Calculated properties

## CrMoF6 in R-3, No. 148
r2SCAN+U shifted to the HSE06 gap results
ordinary refractive index at 589 nm: 1.66
refractive index at 589 nm for light polarized along c: 1.68

## YIrAl4Ge2 in R-3m
r2SCAN results
plasma frequency: 3.74 eV
root-mean-square Fermi velocity: 6.56 ×10⁵ m/s
ρ_0λ product: 25.7 ×10⁻¹⁶ Ω m²
minimum plasma frequency: 2.89 eV
maximum Drude plasma frequency: 4.10 eV
ρ × λ (best axis): 20.8 ×10⁻¹⁶ Ω m²